Task: estimate the harmonic transition-state theory on optB88-vdW//rev-vdW-DF2 result for the bimolecular surface reaction of WOCl₄ and SiH₃ adsorbates to WOCl₃ and SiH₃Cl adsorbates on the (110) face of tungsten (remark: the same calculation in rev-vdW-DF2 missed its lab check on barriers).
Answer: log10 of the forward rate constant in s⁻¹ (200 °C, per site at unit coverages) 5.4, log10 of the forward rate constant in s⁻¹ (300 °C, per site at unit coverages) 6.7, log10 of the forward rate constant in s⁻¹ (400 °C, per site at unit coverages) 7.6 and log10 of the backward rate constant in s⁻¹ (300 °C, per site at unit coverages) 2.8

Q: What does harmonic transition-state theory on RPBE//rev-vdW-DF2 give for the reaction Ti(CH3)Cl* → Ti(CH3)* + Cl* on N/Ti-terminated TiN(100)?
A: The log10 of the forward rate constant in s⁻¹ (200 °C) is -3.4, the log10 of the forward rate constant in s⁻¹ (300 °C) is -0.6, the log10 of the forward rate constant in s⁻¹ (400 °C) is 1.3 and the log10 of the backward rate constant in s⁻¹ (300 °C, per site at unit coverages) is 11.7.

Q: What does harmonic transition-state theory on optB88-vdW//rev-vdW-DF2 give for dissociation of adsorbed SiFI into SiF* and I* on Si-terminated TaSi₂(101̄2) (remark: the same calculation in rev-vdW-DF2 missed its lab check on barriers)?
A: The log10 of the forward rate constant in s⁻¹ (200 °C) is 11.6, the log10 of the forward rate constant in s⁻¹ (300 °C) is 11.8 and the log10 of the forward rate constant in s⁻¹ (400 °C) is 11.9.

Q: What does harmonic transition-state theory on rev-vdW-DF2 give for the reaction SiHN(CH3)2* → SiN(CH3)2* + H* on Si-terminated PtSi(011) (axes b < a < c) (remark: this method missed its lab check on barriers)?
A: The log10 of the forward rate constant in s⁻¹ (200 °C) is 8.5, the log10 of the forward rate constant in s⁻¹ (300 °C) is 9.4, the log10 of the forward rate constant in s⁻¹ (400 °C) is 9.9 and the log10 of the backward rate constant in s⁻¹ (300 °C, per site at unit coverages) is 7.3.

Task: estimate the harmonic transition-state theory on RPBE//rev-vdW-DF2 result for SiCl₂CH₂CHCH₂(ads) → SiClCH₂CHCH₂(ads) + Cl(ads) on CoSi(100) with mixed Co/Si termination.
Answer: log10 of the forward rate constant in s⁻¹ (200 °C) 6.4, log10 of the forward rate constant in s⁻¹ (300 °C) 7.4, log10 of the forward rate constant in s⁻¹ (400 °C) 8.2 and log10 of the backward rate constant in s⁻¹ (300 °C, per site at unit coverages) 9.4

Task: estimate the harmonic transition-state theory on optB88-vdW//rev-vdW-DF2 result for the reaction Al(iPr-amd)(CH3)* → Al(iPr-amd)* + CH3* on Al-terminated θ-CuAl2(001) (iPr-amd: N,N'-diisopropylacetamidinate) (remark: the same calculation in rev-vdW-DF2 missed its lab check on barriers).
Answer: log10 of the forward rate constant in s⁻¹ (200 °C) 6.5, log10 of the forward rate constant in s⁻¹ (300 °C) 7.9, log10 of the forward rate constant in s⁻¹ (400 °C) 8.9 and log10 of the backward rate constant in s⁻¹ (300 °C, per site at unit coverages) 8.7

Q: What does harmonic transition-state theory on optB88-vdW//rev-vdW-DF2 give for the formation of SiN(CH₃)₂* and an adsorbed chlorine atom from SiClN(CH₃)₂* on silicon-terminated C49-type TiSi₂(021) (Miller indices for a < c < b) (remark: the same calculation in rev-vdW-DF2 missed its lab check on barriers)?
A: The log10 of the forward rate constant in s⁻¹ (200 °C) is 8.3, the log10 of the forward rate constant in s⁻¹ (300 °C) is 9.3, the log10 of the forward rate constant in s⁻¹ (400 °C) is 10.0 and the log10 of the backward rate constant in s⁻¹ (300 °C, per site at unit coverages) is 4.1.

Task: estimate the harmonic transition-state theory on RPBE//rev-vdW-DF2 result for the reaction Al(CH3)2ClI* → Al(CH3)ClI* + CH3* on Al-terminated Al3Ta(110) (remark: the barrier may be too low, as DFT didn't follow the whole path).
Answer: log10 of the forward rate constant in s⁻¹ (200 °C) -0.4, log10 of the forward rate constant in s⁻¹ (300 °C) 1.7, log10 of the forward rate constant in s⁻¹ (400 °C) 3.2 and log10 of the backward rate constant in s⁻¹ (300 °C, per site at unit coverages) -0.8